First-principles data

Q: What does r²SCAN+SOC give for the (110) facet of ScZrPtPd (F-43m) (7.0-Å-thick slab)?
A: The work function is 3.64 eV.